Computed values

We ran DFT-PBEsol on Ruddlesden-Popper Rb₂MgF₄ (cell parameters taken from Rb₂MnF₄) and found that its mean NN distance is 2.277 Å and its mean bond length between the Mg site and its 6 nearest neighbours is 2.064 Å. We ran DFT-r2SCAN on W₂Ti₂C₃Si (P3̄m1, no. 164) ([112̄0], [11̄00] shear strain component = +2.4%) and found that its mean NN distance is 2.183 Å, its shortest bond length from Si to its first coordination sphere is 2.574 Å and its distance from Si to its farthest first-shell neighbor is 2.671 Å.